## ZrTe2 [P-3m1]
r²SCAN+rVV10 results
layer thickness between outermost atomic planes: 3.53 Å
relaxation strain of the exfoliated layer: 0.2 %
interlayer d-spacing of the bulk: 6.72 Å
shortest interlayer contact: 3.93 Å

## (101̄0)-oriented Ti₆Al₂N surface [P3̄m1, no. 164], terminated by TiAl over 2 Ti
r2SCAN results
surface energy σ: 2.0 J m-2

## (101̄)-oriented Ca₂MnNbO₆ surface [P2₁/c, no. 14], terminated by 2 O over O
r2SCAN results
sphere-integrated magnetisation of the outermost manganese atoms: 3.03 μ_B

## (110)-oriented quadruple perovskite BiMn₇O₁₂ surface [Cm, no. 8], terminated by 2 O over O
r2SCAN results
workfunction: 5.0 eV

## (101̄1)-oriented beta-beryllium nitride surface, terminated by a half layer of N over 2 Be
r2SCAN results
shift of the outer N atoms toward the vacuum, relative to the slab midplane: -0.19 Å

## antimony trisulfide (Sb₂S₃) [C2/m, no. 12], substitutional Cl impurity at the S site (Cl(S)), Wyckoff position 4i (0.43, 0, 0.15)
r²SCAN+rVV10 with HSE06 band edges results
zero-phonon line energy E_ZPL for capture of a hole by the defect with charge -1: 1.28 eV
reorganization energy for hole capture by the q = -1 defect: 0.71 eV
mean phonon energy Eph for capture of a hole by the -1 charge state: 15 meV
lower-bound Huang-Rhys factor for capture of a hole by the defect with charge -1: 45.9
classical activation barrier to radiationless hole capture at a centre of charge -1: 0.12 eV
free-to-bound emission peak (radiative hole capture, initial q = -1): 0.57 eV

## Sr₂EuI₆ [C2/m, no. 12]
r²SCAN+rVV10 results
area-normalized exfoliation energy: 9.5 meV Å⁻²
exfoliation energy per atom: 61 meV/atom
monolayer E_vac − E_VBM: 4.27 eV

## (010)-oriented YbCuGa₃ surface [C2/m, no. 12], terminated by YbCuGa₃ over YbCuGa₃
r2SCAN results
shift of the outer Cu atoms toward the vacuum, relative to the slab midplane: -0.01 Å
shift of the outer Yb atoms toward the vacuum, relative to the slab midplane: -0.12 Å